DFT results

We ran r2SCAN on Ca2YPt7P3 (I-4m2) and found that its ratio of absorption cross-section to particle volume for a small sphere suspended in water at wavelengths of 400 to 700 nm is 16 μm²/μm³ and its ratio of absorption cross-section to particle volume for a small sphere suspended in water at wavelengths of 700 to 1350 nm is 4.1 μm²/μm³.

We ran r2SCAN on Mg2RhGe (P63/mmc, #194) and found that its ratio of absorption cross-section to particle volume for a small sphere suspended in water at wavelengths of 400 to 700 nm is 22 μm²/μm³ and its ratio of absorption cross-section to particle volume for a small sphere suspended in water at wavelengths of 700 to 1350 nm is 4.4 μm²/μm³.

We ran r2SCAN on Fe6NiIr (Cmmm, #65) and found that its ratio of absorption cross-section to particle volume for a small sphere suspended in water at wavelengths of 400 to 700 nm is 14 μm²/μm³ and its ratio of absorption cross-section to particle volume for a small sphere suspended in water at wavelengths of 700 to 1350 nm is 4.9 μm²/μm³.

When Ti6Ir5Zn (C2/m, #12) is calculated with r2SCAN, the ratio of absorption cross-section to particle volume for a small sphere suspended in water at wavelengths of 400 to 700 nm is 9.6 μm²/μm³ and the ratio of absorption cross-section to particle volume for a small sphere suspended in water at wavelengths of 700 to 1350 nm is 3.0 μm²/μm³.

We ran r2SCAN on Sr3Ni3Si7 (Amm2, #38) and found that its ratio of absorption cross-section to particle volume for a small sphere suspended in water at wavelengths of 400 to 700 nm is 18 μm²/μm³ and its ratio of absorption cross-section to particle volume for a small sphere suspended in water at wavelengths of 700 to 1350 nm is 7.1 μm²/μm³.

We ran r2SCAN on LaCuGe2 (Cmcm, #63) and found that its ratio of absorption cross-section to particle volume for a small sphere suspended in water at wavelengths of 400 to 700 nm is 15 μm²/μm³ and its ratio of absorption cross-section to particle volume for a small sphere suspended in water at wavelengths of 700 to 1350 nm is 5.0 μm²/μm³.

We ran r2SCAN on Ba2Mg4AuGe3 (P-4m2) and found that its ratio of absorption cross-section to particle volume for a small sphere suspended in water at wavelengths of 400 to 700 nm is 13 μm²/μm³ and its ratio of absorption cross-section to particle volume for a small sphere suspended in water at wavelengths of 700 to 1350 nm is 8.1 μm²/μm³.

We ran r2SCAN on BaCu3 (Pmmn, #59) and found that its ratio of absorption cross-section to particle volume for a small sphere suspended in water at wavelengths of 400 to 700 nm is 26 μm²/μm³ and its ratio of absorption cross-section to particle volume for a small sphere suspended in water at wavelengths of 700 to 1350 nm is 5.0 μm²/μm³.